Simulation summary

formula; space group; theory; remark; mixing energy relative to SrTe and CaTe in the Fm-3m structure [meV atom⁻¹]
SrCaTe2; P4/mmm; HSEsol; doubtful: it includes the strain energy of another functional's geometry; 22.16